DFT results

With r2SCAN molecular dynamics, we obtain for one impact of a neutral 15 eV Ar atom on initially clean buckled-dimer Si(100)-p(2×2) with 10.2 Cl atoms added per nm² (incident along the normal, on a line that passes 1.55 Å from Cl 0.7 Å below the top and 1.81 Å from Cl 1.9 Å below the top, slab at 0 K, depths below the host's highest atom, negative above it) (remark: the total energy wasn't well conserved; one trajectory, not a mean) a projectile kinetic energy E_k at time 1.3 fs of 15.02 eV, a projectile kinetic energy E_k at time 8.9 fs of 14.96 eV, a projectile kinetic energy E_k at time 16.6 fs of 14.40 eV, a projectile kinetic energy E_k at time 24.6 fs of 12.14 eV, a projectile kinetic energy E_k at time 29.9 fs of 10.14 eV and a projectile kinetic energy E_k at time 33.6 fs of 9.25 eV.

With r2SCAN molecular dynamics, we obtain for one impact of a neutral 5 eV H atom on amorphous Si3N4 bearing fluorine and NH in a rearranged geometry (incident along the normal, aimed at a point 0.1 Å from the highest Si atom, on a line that passes 0.69 Å from F 0.6 Å above the top and 0.10 Å from Si 0.8 Å below the top, slab at 0 K, depths below the host's highest atom, negative above it) (remark: the total energy wasn't well conserved; one trajectory, not a mean; a learned potential made the glass) a projectile kinetic energy E_k at time 54.1 fs of 3.38 eV.

With r2SCAN molecular dynamics, we obtain for one impact of a neutral 50 eV Ar atom on (2×1)-reconstructed Si0.5Ge0.5(100) surface with every dimer atom capped by a single Cl (incident at 75° from the normal, on a line that passes 1.85 Å from Cl 1.9 Å above the top and 1.08 Å from Cl 2.0 Å above the top, slab at 0 K, depths below the host's highest atom, negative above it) (remark: one trajectory, not a mean) a projectile kinetic energy E_k at time 0.8 fs of 50.02 eV, a projectile kinetic energy E_k at time 5 fs of 50.04 eV, a projectile kinetic energy E_k at time 9.2 fs of 50.04 eV, a projectile kinetic energy E_k at time 13.4 fs of 50.05 eV, a projectile kinetic energy E_k at time 17.6 fs of 50.09 eV and a projectile kinetic energy E_k at time 21.7 fs of 50.14 eV.